| Compound | System | Method | Remark | Result |
|---|---|---|---|---|
| K₀.₅Ag₀.₅SbO₃/KTaO₃ heterojunction on a (001) K₀.₅Ag₀.₅SbO₃ substrate | - | a dielectric-dependent hybrid + SOC | this method failed a lab check: barrier for electrons | CBO (KTaO₃ − K₀.₅Ag₀.₅SbO₃) 2.064 eV |
| In₀.₆₂₅Al₀.₃₇₅As₀.₃₇₅Sb₀.₆₂₅/GaSb heterojunction on a (001) GaSb substrate | - | HSE06 + SOC | - | CBO (GaSb − In₀.₆₂₅Al₀.₃₇₅As₀.₃₇₅Sb₀.₆₂₅) 0.140 eV; VBO (In₀.₆₂₅Al₀.₃₇₅As₀.₃₇₅Sb₀.₆₂₅ − GaSb) -0.259 eV; computed energy gap of In₀.₆₂₅Al₀.₃₇₅As₀.₃₇₅Sb₀.₆₂₅ 0.709 eV; computed energy gap of GaSb 0.589 eV |
| substitutional Te on the As site at the As-terminated Al(001)/GaAs(001) interface | 1.56×10¹⁴ per cm² | DFT-r2SCAN | an idealized interface; this method failed its lab check on Si and Ge | electron Schottky barrier height 0.18 eV; p-type SBH 0.78 eV |
| PbHf0.25Ti0.75O3/LaGa0.25Sc0.75O3 on LaGa0.25Sc0.75O3(001) | - | a dielectric-dependent hybrid + SOC | this method failed a lab check: barrier for electrons | CBO (LaGa₀.₂₅Sc₀.₇₅O₃ − PbHf₀.₂₅Ti₀.₇₅O₃) 2.906 eV |
| orthorhombic ScGe(010)/cubic SrZrO₃(110) interface | - | r2SCAN+rVV10 | this method failed a lab check: work of separation | interfacial work of separation 1.48 J m⁻² |
| bilayer ZrTeS | - | r2SCAN+rVV10 | this method failed a lab check: work of separation | work of adhesion 0.281 J m⁻² |
| hexagonal InGaO₃(11-20)/cubic AlAs(110) heterostructure | - | r2SCAN+rVV10 with HSE06 band edges | - | VBO (InGaO₃ − AlAs) -2.78 eV; CBO (InGaO₃ − AlAs) -1.47 eV |
| cubic TbHg(100) deposited on cubic AlAs(110) | - | r2SCAN+rVV10 with HSE06 band edges | this method failed a lab check: a barrier's change between two metals on one substrate; 4f levels left out | electron injection barrier 0.63 eV; hole injection barrier 1.35 eV |
| CuPd(110) on YF3(111) (β-YF3 structure) | - | r2SCAN+rVV10 | this method failed a lab check: a work of adhesion's change between two substrates | interfacial work of separation 0.63 J m⁻²; work of adhesion (lesser of the work of separation and twice the metal surface energy) 0.63 J m⁻²; equilibrium contact angle 132 degrees |
| a-ZrO₁.₂₂N₀.₅₂/4H-SiC heterojunction | - | dielectric-dependent PBE0 | a learned potential made the glass | computed insulator bandgap Eg 3.941 eV |
| P-4m2 Ga2AsP(001) [zincblende (100)] on P43212 ZnP2(001) | - | r2SCAN+rVV10 | - | interfacial work of separation 0.63 J m⁻²; smallest cross-interface atomic separation 2.28 Å; dipole-induced potential shift at the interface 0.14 eV |
| Pd in place of W at the interface of WSi2(110) on Si(111) | 1.95×10¹⁴ per cm² | DFT-r2SCAN | another sort of site lies lower; an idealized interface; this method failed its lab check | electron Schottky barrier height shift, doped minus undoped 0.00 eV |